Simulation summary

Within r²SCAN, Fe2HfAl in P4/mmm is found to have a DOS(EF) (with SOC) of 0.75 per eV per atom and a cohesive energy including spin-orbit coupling of 4.89 eV/atom.